Compound & Space group & Method & Cell volume per atom [A^3/atom] \\
\hline
Sr$_3$AsCl$_3$ & Pm$\bar{3}$m, #221 & HSEsol & 31.3 \\
Tl2MgO2 & R-3m & r2SCAN+rVV10 & 16.6 \\
NaV2F6 & C2/m & r2SCAN+rVV10 & 12.5 \\
Cu$_2$Hg(CN)$_4$ & Pm, #6 & r2SCAN+rVV10 & 15.9 \\
Sc-Zn-Al compound ScZnAl & Imma, #74 & r2SCAN & 17.2 \\
Cs2AgYBr6 & Fm-3m & HSE06 & 36.5 \\
Ta5Si3C & P63/mcm & r2SCAN & 14.4 \\
SrSnF6 & R-3 & r2SCAN+rVV10 & 16.1 \\
aluminum vanadium oxide (AlVO$_4$) & I4$_1$md, #109 & r2SCAN & 9.3 \\
Tm$_3$O$_3$ICl$_2$ & R$\bar{3}$, #148 & PBE & 23.2 \\
breathing pyrochlore CuInCr$_4$S$_8$ & - & r2SCAN & 18.2 \\
OsTcO4 & P21 & r2SCAN & 10.7 \\